{"compound": "Ag2Re3Se6", "space_group": "C2/c", "method": "DFT (r2SCAN)", "mass density [g/cm3]": 7.66, "formation energy ΔEcp relative to the most competing phases [meV/atom]": 17, "energy of cohesion [eV atom⁻¹]": 4.32}
{"compound": "barium yttrium magnesium oxide BaY2MgO5", "space_group": "Immm", "method": "DFT (r2SCAN)", "net magnetic moment μ [μB/atom]": 0.00}
{"compound": "glaserite-type K3Na(SeO4)2", "space_group": "P-3m1", "method": "DFT (r2SCAN)", "formation energy from the elements [eV atom⁻¹]": -1.54}
{"compound": "iridium aluminum silicide Ir2AlSi", "space_group": "Fm-3m", "system": "(110) facet", "method": "DFT (r2SCAN)", "work function [eV]": 4.83}
{"compound": "palladium zirconium telluride Pd2ZrTe4", "space_group": "P-3m1", "method": "r²SCAN+rVV10", "net magnetic moment μ [μB/atom]": 0.00}
{"compound": "vanadium molybdenum oxide V2MoO8", "space_group": "Pmmn", "method": "hybrid DFT (HSE06)", "calculated minimum direct band gap [eV]": 2.61}
{"compound": "ThOs2Si2", "space_group": "I4/mmm", "method": "DFT (r2SCAN)", "formation energy from the elements [eV atom⁻¹]": -0.83}
{"compound": "yttrium nickel silicide YNi2Si2", "space_group": "I4/mmm", "system": "(101) facet, non-spin-polarized", "method": "DFT (r2SCAN)", "work function [eV]": 3.34}